First-principles data

W3Hf2 (No. 166), lattice parameters set to Ti2W3 values by r²SCAN → average nearest-neighbor distance 2.712 angstrom, average distance from the Hf site to its 8 nearest neighbors 2.754 angstrom
InAl2P3 (No. 182), (10-10) in-plane biaxial strain of -3.6%, no out-of-plane cell relaxation by r²SCAN → average nearest-neighbor distance 2.505 angstrom, shortest center-to-vertex distance in the Al coordination polyhedron 2.462 angstrom, d_max from Al to its first coordination shell 2.611 angstrom
Sc3Ir2Ag (Cmmm), on the lattice of Sc3Ir2Cu by r²SCAN → average nearest-neighbor distance 2.753 angstrom, average distance from the Ag site to its 8 nearest neighbors 2.827 angstrom
ordered Ga0.25Al1.75NAs (No. 160), lattice parameters set to GaAl7N4P4 values by r²SCAN → average nearest-neighbor distance 2.049 angstrom, average distance from the As site to its 4 nearest neighbors 2.299 angstrom
YLaO4 (No. 1), (010) in-plane biaxial strain of +4.5%, no out-of-plane cell relaxation by r²SCAN → average nearest-neighbor distance 2.023 angstrom, shortest center-to-vertex distance in the Y coordination polyhedron 2.210 angstrom, d_max from Y to its first coordination shell 2.534 angstrom
Ag2GeS2Te (No. 36), [010], [001] shear strain component = +4.5% by HSE06 → average nearest-neighbor distance 2.387 angstrom, shortest center-to-vertex distance in the S coordination polyhedron 2.195 angstrom, d_max from S to its first coordination shell 2.586 angstrom
wurtzite InN (P63mc), -2.4% uniaxial strain along [11-20], other dimensions held by r²SCAN → average nearest-neighbor distance 2.143 angstrom, shortest center-to-vertex distance in the N coordination polyhedron 2.143 angstrom, d_max from N to its first coordination shell 2.155 angstrom
RuSrBa2O6 (No. 87), (001) in-plane biaxial strain of -1.5%, no out-of-plane cell relaxation by r²SCAN (remark: not the ground state) → average nearest-neighbor distance 2.118 angstrom, shortest center-to-vertex distance in the Ru coordination polyhedron 1.891 angstrom, d_max from Ru to its first coordination shell 1.949 angstrom